Formula & Space group & Theory & CIELAB lightness & a* & CIE 1976 b* coordinate & C*$_{ab}$ \\
\hline
NdAuSn & P6$_{3}$mc, hexagonal & r2SCAN & 81 & -3 & 9 & 9 \\
Sr3YAl8 & R3m & r2SCAN & 80 & -2 & -1 & 2 \\